DFT results

RuMoN2 [R-3m], at 2 GPa
functional: r2SCAN
volume change: -0.587 %

rhombohedral ZnSiN2 [R3m, No. 160], at a pressure of 15 GPa
functional: r2SCAN
volume change: -6.561 %

rhombohedral PbSi3CGe3 [R3m, No. 160], at a pressure of 1.5 GPa
functional: r2SCAN
volume change: -1.723 %

vysotskite (PdS) [P42/m, No. 84], at a pressure of 6 GPa
functional: r2SCAN
volume change: -4.201 %

tetragonal RuFe2Ni [P4/mmm, No. 123], at a pressure of 10 GPa
functional: PBE
volume change: -6.378 %

tetragonal InGaO3 [I4/mcm, No. 140], at a pressure of 12 GPa
functional: PBE
volume change: -7.025 %

GeSb2Se4 [I-4m2], at 1.5 GPa
functional: PBEsol
volume change: -2.417 %

PdCoGaAl [P4mm], at 4 GPa
functional: PBEsol
volume change: -2.090 %